Simulation summary

compound & space group & method & remark & effective mass of electrons [m0] \\
\hline
Mg2MnI6 & C2/m & r2SCAN+rVV10 & doubtful & 1.32 \\
CaLa2ZrO6 & R3 & r²SCAN & doubtful & 1.44 \\
MgGa2SnN4 & Pmm2 & TASK & - & 0.19 \\
AgAl3P2Se2 & P-4m2 & r2SCAN+D3(BJ) & - & 0.40 \\
SbInF6 & R-3 & GGA-PBEsol & - & 0.58 \\
K2SbBr5 & C2 & r2SCAN+D3(BJ) & - & 0.51 \\
RbKNaTaSe4 & I-4 & GGA-PBEsol & - & 1.04 \\
Mg2HgZn3Te6 & P3m1 & GGA-PBEsol & - & 0.08 \\